First-principles data

Calculations on Tl2PdF3Br (space group Amm2) (+4.5% shear strain between [001] and [100]) with PET-OMAD-S (machine-learned potential) yield a strain energy per atom of 0.941 meV per atom and a shear stress τ of 0.310 GPa. With PET-OMat-S (machine-learned potential), we obtain for GaNi2Ti (space group P4/mmm, tetragonal) ((001) in-plane biaxial strain of -1.6%) a strain energy per atom of 2.775 meV per atom and a half-trace of the in-plane stress tensor (compression negative) of -2.112 GPa. With DFT (r2SCAN), we obtain for AlIn6P5Sb2 (space group R3m, rhombohedral) ((0001) in-plane biaxial strain of +1.2%) a strain energy per atom of 2.977 meV per atom and a half-trace of the in-plane stress tensor (compression negative) of 1.447 GPa. Calculations on plumbic oxide (space group I41/amd, tetragonal) ((100) in-plane biaxial strain of +3%) with HSEsol yield a strain energy per atom of 17.93 meV per atom and a half-trace of the in-plane stress tensor (compression negative) of 5.788 GPa. With DFT (PBEsol), we obtain for ordered Ga0.5Al0.5P0.5As0.5 (space group Pmm2, orthorhombic) ((100) in-plane biaxial strain of +1.5%) a strain energy per atom of 4.606 meV per atom and a half-trace of the in-plane stress tensor (compression negative) of 2.423 GPa. With DFT (r2SCAN), we obtain for ordered Mg0.25Hg0.25Zn0.5Te (space group Amm2, orthorhombic) (+2% (010) biaxial strain, out-of-plane dimension fixed) a strain energy per atom of 7.668 meV per atom and a half-trace of the in-plane stress tensor (compression negative) of 1.918 GPa. With DFT (r2SCAN), we obtain for SnZnCu2SSe3 (space group P1, triclinic) (-1% [001] uniaxial strain) a strain energy per atom of 0.546 meV per atom and a uniaxial normal stress (compression negative) of -0.762 GPa. With MEAM (force field), we obtain for CoCu2 (space group P-3m1) (-3% biaxial strain in the (0001) plane) a strain energy per atom of 22.36 meV per atom and a half-trace of the in-plane stress tensor (compression negative) of -11.07 GPa. With r2SCAN+D3(BJ), we obtain for C4H4GaI3N2 (space group P-1) (+1.6% biaxial strain in the (001) plane, other dimensions held) a strain energy per atom of 0.595 meV per atom and a half-trace of the in-plane stress tensor (compression negative) of 0.287 GPa. With PET-MAD-S 1.6 (machine-learned potential), we obtain for Al8Ta2W (space group C2/m, monoclinic) (-3% [001] uniaxial strain) a strain energy per atom of 8.376 meV per atom and a uniaxial normal stress (compression negative) of -5.961 GPa. Calculations on C12H8O4S4 (space group C2221, orthorhombic) ((001) in-plane biaxial strain of +2.4%) with SevenNet-l3i5+D3(BJ) (machine-learned potential) yield a strain energy per atom of 1.619 meV per atom and a half-trace of the in-plane stress tensor (compression negative) of 0.852 GPa. Calculations on Tl3RbCs2I6 (space group C2/m, monoclinic) (-3.6% (001) biaxial strain, out-of-plane dimension fixed) with DFT (PBEsol) yield a strain energy per atom of 12.00 meV per atom and a half-trace of the in-plane stress tensor (compression negative) of -1.222 GPa.